tetragonal Sr$_{4}$HfZrTi$_{2}$O$_{12}$ (I4/mmm) was studied in PBE0 (remark: doubtful: it includes the strain energy of another functional's geometry), where its enthalpy of mixing ΔH$_{mix}$ from the P4/mmm end members Sr$_{2}$HfTiO$_{6}$ and Sr$_{2}$ZrTiO$_{6}$ equals 0.064 meV per atom.